RPA@r²SCAN gives Rb$_{3}$ClBr$_{2}$ (space group P$\bar{3}$m1) a formation energy of -2.14 eV per atom.
r²SCAN+rVV10 predicts that In$_{4}$AlP$_{4}$Sb (space group Imm2) has a formation energy of -0.35 eV per atom.